First-principles data

HfZr2Ru3 in P-3m1, (10-10) surface, 11.8 Å film
functional: HISS
remark: doubtful: it includes the strain energy of another functional's geometry
surface energy σ: 2.87 J/m2

monoclinic ordered YIn$_{0.5}$Al$_{0.5}$N$_2$ in Pm, No. 6
functional: HISS
theoretical largest spacing between adjacent energy levels near the Fermi level: 2.680 eV
theoretical energy gap between occupied and unoccupied states: 2.680 eV

Li2GeF6 in P42/mnm, (001) surface, 8.8 Å film
functional: HSE06
EA: 1.34 eV

tetragonal Cs$_2$N$_3$Br in P4/mbm, No. 127, neutral missing nitrogen atom (2-fold site), 24 atoms per supercell
functional: PBE0
theoretical largest spacing between adjacent energy levels near the Fermi level: 3.679 eV
theoretical energy gap between occupied and unoccupied states: 2.287 eV
net spin magnetic moment per cell: 1 μ_B
max. atomic spin moment m$_s$: 0.188 μ_B

tetragonal Ti$_4$Pt$_5$Zn in P4/mmm, No. 123
functional: SevenNet-l3i5 (machine-learned potential)
elastic constant C$_{44}$: 55.45 GPa
Poisson's ratio (Voigt–Reuss–Hill average): 0.388
longitudinal wave velocity of the polycrystalline aggregate: 4.018 km s⁻¹
v$_t$ (polycrystal): 1.721 km s⁻¹
Debye characteristic temperature from elastic data: 232.0 K

cubic Ba$_2$MgSeO$_6$ in Fm$\bar{3}$m, No. 225, neutral missing oxygen atom, 40 atoms per supercell, pure elements as reference
functional: BLYP
remark: doubtful: it includes the strain energy of another functional's geometry
formation energy E$_f$: 1.68 eV

RuSeTe in P213, (001) surface, 12.3 Å film
functional: HISS
valence band maximum below the vacuum level: 5.77 eV

VSe$_2$H, neutral missing selenium atom in a sheet, 48 atoms per supercell
functional: r²SCAN
z$_{max}$ − z$_{min}$ of the atomic positions: 3.375 Å
mean outward NN displacement Δr around the defect: -0.308 Å
largest displacement of a host atom: 0.668 Å

rhombohedral YTaN$_2$ in R$\bar{3}$m, No. 166, (10$\bar{1}$0) face, 5.6-Å-thick slab
functional: r2SCAN+SOC
electron work function: 3.56 eV

tetragonal Zr$_2$Co$_2$Au in P4/mbm, No. 127
functional: PBEsol
DOS near E$_F$ (about ±0.4 eV): 0.945 states/eV per atom

orthorhombic Ba$_2$Ga$_7$Sn in C222, No. 21, copper dopant on a gallium site (site 3 of 5), 1 out of 21
functional: r²SCAN
DOS near E$_F$ (about ±0.4 eV): 0.250 states/eV per atom

Ru3GaAl2 in Cmmm, neutral Ga vacancy, 24-atom cell
functional: v2-sregTM
DOS near E$_F$ (about ±0.4 eV): 0.932 states/eV per atom

tetragonal ordered Ga$_{0.2}$Al$_{0.8}$P$_{0.4}$As$_{0.6}$ in I$\bar{4}$m2, No. 119
functional: HSE06
lattice constant a: 3.959 Å
c: 27.98 Å

Pd5AuIn6 in P2/m, (001) surface, 14.0 Å film
functional: r²SCAN
theoretical E$_{gap}$: 0.00 eV

NiAs-type AuSn, iridium dopant on a tin site, 1 out of 16
functional: PBEsol
DOS near E$_F$ (about ±0.4 eV): 0.409 states/eV per atom

monoclinic CaLaAgTe$_3$ in P2$_1$/m, No. 11
functional: PBEsol
frequency of the lowest Γ-point optical mode (negative values denote imaginary frequencies): 35.75 1/cm

MoCo3SiGe3 in P1
functional: r²SCAN
mean interatomic distance between germanium and its 13 nearest neighbouring atoms: 2.703 Å

rhombohedral Sn$_2$Te$_2$Se in R$\bar{3}$m, No. 166
functional: rVV10
theoretical E$_{gap}$: 0.00 eV

RbGeVCl6 in P312, neutral He interstitial, 27-atom cell
functional: LDA
net spin magnetic moment per cell: 6 μ_B
max. atomic spin moment m$_s$: 1.875 μ_B

tetragonal CaIr$_2$Sn$_2$ in P4/nmm, No. 129, neutral missing iridium atom (4-fold site), 30 atoms per supercell
functional: optB86b-vdW
DOS near E$_F$ (about ±0.4 eV): 0.514 states/eV per atom

Mg2TiIr5B2 in P4/mbm, Ag substituting for Ir (4-fold site), 1 in 20
functional: r²SCAN
substitutional energy: 2.38 eV

trigonal Cs$_2$CoS$_2$F in P$\bar{3}$m1, No. 164, neutral cobalt interstitial, 24 atoms per supercell
functional: BLYP
remark: doubtful: the moment doesn't fit the electron count, so bands are partly filled on this k-mesh
net spin magnetic moment per cell: 1.246 μ_B
max. atomic spin moment m$_s$: 0.883 μ_B

tetragonal Pt6IrFe(100) in I4/mmm, no. 139, d_slab = 5.8 Å
functional: PBEsol+DMFT
largest persistent d-electron local moment in the paramagnet: 2.929 μ_B
instantaneous d-shell moment (maximum over sites): 3.063 μ_B

monoclinic Ta$_3$MoIr$_8$Co$_4$ in Cm, No. 8
functional: HSE06
V/N: 13.6 Å^3/atom